Calculated properties

r2SCAN+rVV10 gives Pa (110) (I4/mmm) covered by Er (0001) (P63/mmc) a separation work of 2.53 J m-2, a minimum interfacial distance of 3.05 angstrom and a ΔΦ (film relative to the substrate) of -0.405 eV.

r2SCAN+rVV10 gives P63/mmc Cr2AlC(0001) on P-62m CaAgP(10-10) (remark: this method failed a lab check: work of separation) a separation work of 3.22 J m-2.

r2SCAN+rVV10 predicts that TiSi (001) (Pnma) covered by Be (0001) (P63/mmc), lattice match 2 has a separation work of 2.52 J m-2, a minimum interfacial distance of 2.18 angstrom and a ΔΦ (film relative to the substrate) of 1.46 eV.

r2SCAN+rVV10 gives Bi2Te2Se (0001) (R-3m) covered by CsS (101) (Immm) a separation work of 0.207 J m-2, a minimum interfacial distance of 3.81 angstrom and an interfacial dipole of -1.57 eV.